crystal, symmetry, method, result
Hf-Ti-Zn-In compound HfTiZnIn, P4mm, DFT (r2SCAN), volume 18.5 Å³/atom
Na3AcBi2S6, C2/m, r2SCAN+rVV10, S 3p orbital occupancy per atom 4.8; normalized first moment of the occupied S 3p projected density of states about the VBM -1.65 eV
pseudo-scheelite CsReO4, -, DFT (r2SCAN), me* along b 4.2 m₀; effective electron mass in the c direction 10 m₀; electron effective mass along [100] 13 m₀
NaCu2ZrCl8, P-1, r2SCAN+rVV10, calculated minimum direct energy gap 0.43 eV
C4H3N2O3PZn, P21/c, r2SCAN+rVV10, Zn 3d orbital occupancy per atom 9.9; normalized first moment of the occupied Zn 3d projected density of states about the VBM -4.08 eV; C 2p orbital occupancy per atom 2.8; normalized first moment of the occupied C 2p projected density of states about the VBM -5.54 eV; P 3p orbital occupancy per atom 1.3; normalized first moment of the occupied P 3p projected density of states about the VBM -5.33 eV
Fr6 Ni1 O8 Si2, P-1, r2SCAN+U, Vzz(Ni) -23.5 ×10²¹ V/m²; asymmetry parameter of the electric field gradient at Ni 0.06; Ni quadrupolar coupling constant CQ (absolute value) 92.0 MHz; highest-frequency Ni NQR line 46.0 MHz; Vzz(Si) 2.95 ×10²¹ V/m²; asymmetry parameter of the electric field gradient at Si 0.23
Ti-Pd-Cu compound TiPd3Cu, Cmcm, DFT (r2SCAN), E_form -0.50 eV/atom
W2CrFe3, R-3m, DFT (r2SCAN), d ln μ/d ln V of the magnetic moment μ 3.10; bulk modulus of elasticity 199 GPa
nickel palladium niobium telluride (NiPdNbTe3), P21/m, r2SCAN+rVV10, Pd quadrupolar coupling constant CQ (absolute value) 76.7 MHz; highest-frequency Pd NQR line 21.7 MHz; Vzz(Nb) -3.47 ×10²¹ V/m²; asymmetry parameter of the electric field gradient at Nb 0.56; Nb quadrupolar coupling constant CQ (absolute value) 26.8 MHz; highest-frequency Nb NQR line 4.36 MHz
As1 Bi1 O3, P21/c, r2SCAN+rVV10, As 4p orbital occupancy per atom 1.8; normalized first moment of the occupied As 4p projected density of states about the VBM -4.13 eV; O 2p orbital occupancy per atom 5.0; normalized first moment of the occupied O 2p projected density of states about the VBM -3.31 eV
La-Pt-In compound La3Pt4In4, Immm, DFT (r2SCAN), elastic modulus c11 122 GPa; elastic modulus c12 100 GPa; elastic modulus c13 95.0 GPa; elastic modulus c22 125 GPa; elastic modulus c23 69.4 GPa; elastic modulus c33 126 GPa
lithium calcium zirconium sulfide (Li2CaZrS4), P2/m, DFT (r2SCAN), calculated Eg 1.31 eV